Computed values

## an As vacancy with added O near the interface of Al2O3 on As-terminated In0.5Ga0.5As(001), 1.1 Å into the In0.5Ga0.5As from interface 1, the upper As-terminated (001) face of In0.5Ga0.5As against Al2O3
r²SCAN results
remark: one site in one model; one charge is only metastable; includes a wider rearrangement of the stack; the same calculation in HSE06 missed its lab check
+1/-1 CTL relative to the In<sub>0.5</sub>Ga<sub>0.5</sub>As VBM: 0.20 eV
0/-1 CTL relative to the In<sub>0.5</sub>Ga<sub>0.5</sub>As VBM: -0.35 eV